bare Si(100), with buckled dimers (p(2×2)), Cl atom (in AlCl2; bonded to Al; one of 2 alike) of reacted AlMeCl2 (split into AlCl2 (on Si) and CH3 (on Si)), coverage 0.85 per nm²
functional: PBEsol ΔSCF on r2SCAN+rVV10 geometries
remark: its lab check passed, but had no case like this; other products may be lower
chlorine 2p3/2 ionisation energy referred to the adsorbate-free surface's vacuum level after calibration against a single measured line: 204.49 eV

hydroxylated α-Al2O3(0001), with 15.3 bridging OH per nm², Cl atom (in Cl3MoO; bonded to Mo; accepting an H bond from O; one of 3 alike) of the adsorbed product of the step O-H* + MoOCl4 → O-MoOCl3* + HCl, coverage 0.73 per nm²
functional: HSE06 ΔSCF on r2SCAN+rVV10 geometries
remark: its lab check passed, but had no case like this; the product may have lower forms
chlorine 2p3/2 ionisation energy referred to the adsorbate-free surface's vacuum level after calibration against a single measured line: 202.10 eV

clean Mo(110), Cl atom (bonded to 3 Mo of the surface; one of 4 alike) of reacted Si2Cl6 (split into 2 × ClSi (on Mo) and 4 × Cl (on Mo)), coverage = 0.89/nm2
functional: PBEsol ΔSCF on r2SCAN+rVV10 geometries
remark: its lab check passed, but had no case like this; other products may be lower
Cl 2p3/2 core-electron binding energy (CEBE) from E_F on a scale anchored to one measured line: 199.34 eV

(101) surface of α-cristobalite SiO2 with a single-silanol density of 4.9 nm⁻², Cl atom (bonded to Nb; Cl-Nb 2.36 Å; one of 4 alike) of intact adsorbed NbCl5, coverage = 0.61/nm2
functional: r2SCAN ΔSCF on r2SCAN+rVV10 geometries
remark: its lab check passed, but had no case like this
chlorine 2p3/2 ionisation energy referred to the adsorbate-free surface's vacuum level after calibration against a single measured line: 204.67 eV

amorphous HfO2 with 6.7 OH groups/nm², Cl atom (bonded to Si, and to Hf of the surface) of intact adsorbed SiMe3Cl, coverage = 0.84/nm2
functional: r2SCAN ΔSCF on r2SCAN+rVV10 geometries
remark: its lab check passed, but had no case like this; one small patch, and a learned potential made the glass
chlorine 2p3/2 ionisation energy referred to the adsorbate-free surface's vacuum level after calibration against a single measured line: 204.66 eV

O(2×2)/Ru(0001) surface with hcp-site O at 1/4 ML coverage, Cl atom (in Cl3Ti; bonded to Ti, and to Ru of the surface; one of 2 alike) of the adsorbed product of the step TiCl4 → TiCl3* + Cl*, coverage = 0.99/nm2
functional: RPBE ΔSCF on r2SCAN+rVV10 geometries
remark: its lab check passed, but had no case like this; the product may have lower forms
Cl 2p3/2 core-electron binding energy (CEBE) from E_F on a scale anchored to one measured line: 198.21 eV